{"formula": "Sr2Au3Sb", "sg": "Fmmm", "xc": "r²SCAN", "electric field gradient (EFG) V_zz at antimony nuclei [×10²¹ V/m²]": -18.1, "Sb-site field-gradient asymmetry parameter": 0.03, "magnitude of C_Q(Sb) [MHz]": 238, "highest Sb NQR frequency [MHz]": 71.4}
{"formula": "BaRhAl4", "sg": "Pmma", "xc": "r²SCAN", "electric field gradient (EFG) V_zz at barium nuclei [×10²¹ V/m²]": -7.27, "Ba-site field-gradient asymmetry parameter": 0.51, "magnitude of C_Q(Ba) [MHz]": 41.5, "highest Ba NQR frequency [MHz]": 21.6, "electric field gradient (EFG) V_zz at rhodium nuclei [×10²¹ V/m²]": 3.61, "Rh-site field-gradient asymmetry parameter": 0.46}
{"formula": "SrPdGe", "sg": "I4_1md", "xc": "r²SCAN", "electric field gradient (EFG) V_zz at strontium nuclei [×10²¹ V/m²]": 1.72, "Sr-site field-gradient asymmetry parameter": 0.35, "magnitude of C_Q(Sr) [MHz]": 12.7, "highest Sr NQR frequency [MHz]": 2.09, "electric field gradient (EFG) V_zz at palladium nuclei [×10²¹ V/m²]": -9.88, "Pd-site field-gradient asymmetry parameter": 0.40}
{"formula": "RbMo3S3", "sg": "P6_3/m", "xc": "r²SCAN", "electric field gradient (EFG) V_zz at rubidium nuclei [×10²¹ V/m²]": 2.41, "Rb-site field-gradient asymmetry parameter": 0.00, "magnitude of C_Q(Rb) [MHz]": 7.79, "highest Rb NQR frequency [MHz]": 3.90, "electric field gradient (EFG) V_zz at molybdenum nuclei [×10²¹ V/m²]": 6.78, "Mo-site field-gradient asymmetry parameter": 0.77}